Computed values

formula; symmetry; theory; density of states within about 0.4 eV of the Fermi level [states/eV per atom]; highest zone-centre vibration of the computed cell [cm⁻¹]; energy of mixing from Nb and In in the Im-3m structure [meV/atom]
InNb; No. 221; DFT-PBEsol; 1.058; 207.6; 249.0